tin germanide SnGe (P63/mmc) by LDA → volume 23.1 Å³/atom